According to PBEsol, Hf6CNO (space group P312) has a density of states within about 0.2 eV of the Fermi energy of 0.646 states/eV per atom.
At the r2SCAN level, trigonal LiGaSbH (space group P3m1) shows a ρ_calc of 4.217 g/cm³, an average nearest-neighbor distance ⟨dNN⟩ of 2.086 Å, a lattice parameter a of 4.179 Å, a c-axis length of 5.192 Å and an average Li-site bond length (3 nearest neighbors) of 2.472 Å.